Simulation summary

HgCaO2 in P63/mmc / DFT (PBEsol) / formation energy -1.8 eV/atom
Pt10Sc2SiGe in I4/mmm / r2SCAN+rVV10 / formation energy -0.9 eV/atom